First-principles data

* GdZrCo4B4 (#123): r²SCAN mean atomic volume 11.1 Å³/atom
* CdInSbTe (#31): r2SCAN+rVV10 ρ 5.71 g cm⁻³, signed distance to the hull of all other phases (positive above) 15 meV atom⁻¹, E_coh per atom 2.66 eV/atom
* InGa7As8 (F-43m): Boltzmann equation in r2SCAN anisotropy factor κ_lat(max)/κ_lat(min) at T = 300 K from the BTE with the r2SCAN meta-GGA 1.00, r2SCAN BTE phonon thermal conductivity κ_ph in the direction of poorest heat conduction at 300 K 24.94 W m-1 K-1, average phonon linewidth-to-frequency ratio at 300 K from the Boltzmann transport equation with r2SCAN 0.54 %, direction-averaged lattice contribution to the thermal conductivity at 300 K from Boltzmann transport theory at the r2SCAN level 24.94 W m-1 K-1
* Pd8Ge (#139): r2SCAN+rVV10 mean atomic volume 14.6 Å³/atom
* Pd7Ag (#225): r²SCAN formation energy from the elements -0.02 eV/atom
* Ba3Mo2O7 (#139): GGA-PBEsol formation energy from the elements -2.54 eV/atom
* (110) Ga11S16 surface (#115): r²SCAN E_surf 0.22 J/m2
* stannite Ag2CdGeSe4: r²SCAN calculated energy gap 0.27 eV
* TiMo4 (#87), spin-orbit: if heavy: r²SCAN electrical resistivity of a square nanowire 8 nm wide at 300 K (r2SCAN, with any SOC correction) 17.9 μΩ cm
* (100) In2GeTe4 surface (#82): r2SCAN+rVV10 E_surf 0.29 J/m2
* Li2SiS3 (#36): HSE BTE-calculated κ_latt in the direction of easiest heat flow at 300 K (DFT-HSE06) 7.43 W m-1 K-1
* (31-1) Ag5Al3 surface (#12): r²SCAN electron work function 4.54 eV
* Hf3GeN (#63): r2SCAN with the coupling to phonons electronic specific heat coefficient γ calculated with r2SCAN 6.97 mJ/(mol K²)
* Hf9Re4As (#194): r²SCAN ρ 14.61 g cm⁻³, signed distance to the hull of all other phases (positive above) -35 meV atom⁻¹, E_coh per atom 6.91 eV/atom, density of states at the Fermi energy 0.64 per eV per atom
* gaspéite (nickel carbonate), temperature: 300: HSE (remark: without scattering by spins) BTE-calculated κ_latt in the direction of easiest heat flow at 300 K (DFT-HSE06) 11.95 W m-1 K-1, Tr(κ_L)/3 of the isotope-pure crystal at 300 K from the phonon Boltzmann equation with HSE06 12.23 W m-1 K-1, κ_L along a at 300 K (HSE06, BTE) 11.95 W m-1 K-1, κ_ph,b (300 K, HSE06 BTE) 11.95 W m-1 K-1, lattice thermal conductivity along the c axis at 300 K (BTE, HSE06) 11.92 W m-1 K-1
* ZnInAsTe (#160): AMSET without the carriers' screening of phonons (r2SCAN's bands fitted to HSE06's, with spin-orbit coupling) maximum n-type power factor along the best axis at 600 K (AMSET) 8.1 μW/(cm K²), electrical conductivity σ calculated with AMSET for 10¹⁹ cm⁻³ electron doping at 600 K 718 S/cm, electron mobility at n = 10¹⁹ cm⁻³ and 600 K (AMSET) 448 cm²/(V s)
* (01-15) Zr3TaCo8 surface (#160): r²SCAN E_surf 2.42 J/m2
* Tl2PdSe2 (Pbam): Meep, on r2SCAN+rVV10 polarization extinction ratio (PER) of the wire grid at 365 nm 29.4 dB, wire-grid polarizer transmittance at 365 nm 65 %
* wurtzite-derived Zn3MoN4: Boltzmann equation in r2SCAN wave-like tunneling fraction of the lattice thermal conductivity at 300 K from the Boltzmann transport equation with r2SCAN 0.83 %, anisotropy factor κ_lat(max)/κ_lat(min) at T = 300 K from the BTE with the r2SCAN meta-GGA 1.21, r2SCAN BTE phonon thermal conductivity κ_ph in the direction of poorest heat conduction at 300 K 28.99 W m-1 K-1, average phonon linewidth-to-frequency ratio at 300 K from the Boltzmann transport equation with r2SCAN 1.08 %, isotropic average of the lattice thermal conductivity at 300 K at the r2SCAN level 31.5 W m-1 K-1
* D023-ZrGa3 (I4/mmm), wavelength: 1550, thickness: 10: r2SCAN, for the best-conducting or the mean polarisation (remark: above a zero of ε1 at 0.99 eV that is too damped to count) energy of the lowest-lying plasmon mode for the most conducting or the mean polarization 15.43 eV
* Hf5O2 (#15): r²SCAN mean atomic volume 16.3 Å³/atom
* BiSc4Te3 (#139): r2SCAN, for the best-conducting or the mean polarisation (remark: above a zero of ε1 at 1.39 eV that is too damped to count) energy of the lowest-lying plasmon mode for the most conducting or the mean polarization 16.21 eV
* double perovskite La2NiTiO6: HSE06, on the structure from r2SCAN+U ε_∞ (HSE06) 4.89
* FeCo4Al3 (#229): r²SCAN ρ 6.87 g cm⁻³, signed distance to the hull of all other phases (positive above) 36 meV atom⁻¹, E_coh per atom 4.72 eV/atom, density of states at the Fermi energy 0.37 per eV per atom